Simulation summary

## the aqueous cleavage of the Si-Ge bond of Si(GeH3)(OH)2-GeH3 (a cluster model of SiGe) by HF with acetic acid, 3 further explicit waters, etchant at 1 mol/L, its parts already together, associative path
r²SCAN-D4/SMD//B3LYP-D4 results
remark: this method missed its lab check; the change with temperature is unreliable; ωB97M-V's barriers for Ge and SiGe are far above those from measured etch rates
log10 of the Eyring rate constant per bond (s⁻¹) at 80 °C and 1 M preassociated etchant: 4.1

## aqueous acid attack by H3O⁺ on cluster-modeled SiO2 (Si(OH)2F-OSiH3) with hydrolytic Si-O bond rupture, 1 further explicit water, etchant at 1 mol/L, associative path
DLPNO-CCSD(T)/CBS//B3LYP-D4 plus ωB97M-V/SMD solvation results
remark: this method missed its lab check; the change with temperature is unreliable; a structure keeps a stray imaginary mode; with so few waters the separated reactants lie too high, so the etchant seems too reactive
per-bond log10 TST rate (rate in s⁻¹) for 1 M etchant at T = 80 °C: -1.2
per-bond log10 TST rate (rate in s⁻¹) for 1 M etchant at T = 160 °C: 0.0

## the aqueous cleavage of the Ge-Cl bond of Ge(OH)3-Cl by OH⁻, 3 further explicit waters, etchant at 1 mol/L, associative path
PBE0-D3(BJ)/SMD//B3LYP-D4 results
remark: this method missed its lab check; the change with temperature is unreliable
per-bond log10 TST rate (rate in s⁻¹) for 1 M etchant at T = 80 °C: 6.8

## the aqueous oxidation of the Ge-Si bond of GeH2(SiH3)-SiH3 (a cluster model of SiGe) by H2O2, 3 further explicit waters, etchant at 1 mol/L, multistep oxidation
r²SCAN-D4/SMD//B3LYP-D4 results
remark: this method missed its lab check; the change with temperature is unreliable; ωB97M-V's barriers for Ge and SiGe are far above those from measured etch rates
per-bond log10 TST rate (rate in s⁻¹) for 1 M etchant at T = 80 °C: -1.8

## the aqueous cleavage of the Si-C bond of SiF-CH2 at a corner of the cage Si4(CH2)6, whose other corners bear H (a cluster model of SiC) by HF2⁻, 3 further explicit waters, etchant at 1 mol/L, associative path
r²SCAN-D4/SMD//B3LYP-D4 results
remark: this method missed its lab check; the change with temperature is unreliable
per-bond log10 TST rate (rate in s⁻¹) for 1 M etchant at T = 80 °C: -10.7

## the aqueous cleavage of the Si-Si bond of SiH2(OH)-Si(SiH3)3 (a cluster model of silicon) by F⁻, 3 further explicit waters, etchant at 1 mol/L, associative path
ωB97M-V/C-PCM//B3LYP-D4 results
remark: this method missed its lab check; the change with temperature is unreliable; B3LYP-D4 and ωB97M-V disagree, so the saddle may be misplaced
per-bond log10 TST rate (rate in s⁻¹) for 1 M etchant at T = 80 °C: 4.3

## Si–N scission by OH⁻(aq) at Si(NH2)2-NH in cyclo-Si(NH2)2NH(SiH2NH)2 (Si3N4 cluster model), 1 M etchant, 3 more waters treated explicitly, associative channel
r²SCAN-D4/SMD//B3LYP-D4 results
remark: this method missed its lab check; the change with temperature is unreliable; ωB97M-V's Si-N barriers are far below those from measured etch rates
per-bond log10 TST rate (rate in s⁻¹) for 1 M etchant at T = 80 °C: 2.6

## F⁻-induced Ge–Si bond scission in the SiGe model cluster Ge(GeH3)2(OH)-SiH3 in water, 3 additional explicit water molecules, 1 M etchant, direct pathway without adduct formation
PBE0-D3(BJ)/SMD//B3LYP-D4 results
remark: this method missed its lab check; the change with temperature is unreliable; ωB97M-V's barriers for Ge and SiGe are far above those from measured etch rates
per-bond log10 TST rate (rate in s⁻¹) for 1 M etchant at T = 80 °C: -9.5

## the aqueous cleavage of the Ge-Si bond of GeH(GeH3)(SiH3)-SiH3 (a cluster model of SiGe) by HF2⁻, 3 further explicit waters, etchant at 1 mol/L, direct path with no adduct
PBE0-D3(BJ)/SMD//B3LYP-D4 results
remark: this method missed its lab check; the change with temperature is unreliable; ωB97M-V's barriers for Ge and SiGe are far above those from measured etch rates
per-bond log10 TST rate (rate in s⁻¹) for 1 M etchant at T = 80 °C: -15.0

## aqueous cleavage of the Si-O bond of Si(OH)2F-OSiH3 (a cluster model of SiO2) by water (helped by acetic acid), 1 M etchant, 3 more waters treated explicitly, associative channel
ωB97M-V/C-PCM//B3LYP-D4 results
remark: this method missed its lab check; the change with temperature is unreliable
per-bond log10 TST rate (rate in s⁻¹) for 1 M etchant at T = 80 °C: 2.1

## aqueous cleavage of the Ga-O bond of [Ga(OH)3-OSi(OH)3]⁻ (a cluster model of a silicate of Ga) by water, pure-water hydrolysis, 3 explicit water molecules added
r²SCAN-D4/SMD//B3LYP-D4 results
remark: this method missed its lab check; the change with temperature is unreliable; the metal has fewer neighbors than in many solids, so may react far more easily than its film; the metal may hold too few waters; ωB97M-V's barriers on metals are below measured ones; forms with a further bridge, which can be much lower, were left out
log₁₀(k_TST/s⁻¹) per bond (pure H₂O, 80 °C): 2.7
log₁₀(k_TST/s⁻¹) per bond (pure H₂O, 160 °C): 3.0

## F⁻-induced Si–Sn bond scission in the SiGeSn model cluster Si(OH)3-SnH3 in water, 1 M etchant, 3 more waters treated explicitly, associative channel
LC-ωPBE-D3(BJ)/SMD//B3LYP-D4 results
remark: this method missed its lab check; the change with temperature is unreliable
per-bond log10 TST rate (rate in s⁻¹) for 1 M etchant at T = 80 °C: 4.8

## aqueous oxidation of the Si-H bond of SiH-H on an edge of a ten-atom cage cut from silicon and capped with H, as on a (100) face (a cluster model of silicon) by peracetic acid, stepwise oxidative pathway, 1 M etchant, 3 added explicit waters
PBE0-D3(BJ)/SMD//B3LYP-D4 results
remark: this method missed its lab check; the change with temperature is unreliable
per-bond log10 TST rate (rate in s⁻¹) for 1 M etchant at T = 80 °C: -5.7

## the aqueous oxidation of the Si-Si bond of SiH(OH)2-SiH3 (a cluster model of silicon) by peracetic acid, 3 further explicit waters, etchant at 1 mol/L, multistep oxidation
ωB97M-V/C-PCM//B3LYP-D4 results
remark: this method missed its lab check; the change with temperature is unreliable
per-bond log10 TST rate (rate in s⁻¹) for 1 M etchant at T = 80 °C: -0.7

## the aqueous cleavage of the Si-Si bond of Si(SiH3)2(OH)-SiH3 (a cluster model of silicon) by HCl, 3 further explicit waters, etchant at 1 mol/L, its parts already together, direct path with no adduct
r²SCAN-D4/SMD//B3LYP-D4 results
remark: this method missed its lab check; the change with temperature is unreliable
log10 of the Eyring rate constant per bond (s⁻¹) at 80 °C and 1 M preassociated etchant: -7.5

## the aqueous cleavage of the Ga-Sb bond of Ga(OH)2(H2O)-SbH2 (a cluster model of GaSb) by HBr, 3 further explicit waters, etchant at 1 mol/L, its parts already together, direct path with no adduct
PBE0-D3(BJ)/SMD//B3LYP-D4 results
remark: this method missed its lab check; the change with temperature is unreliable; a lower path may exist; the metal has fewer neighbors than in many solids, so may react far more easily than its film; the metal may hold too few waters; ωB97M-V's barriers on metals are below measured ones
log10 of the Eyring rate constant per bond (s⁻¹) at 80 °C and 1 M preassociated etchant: 1.3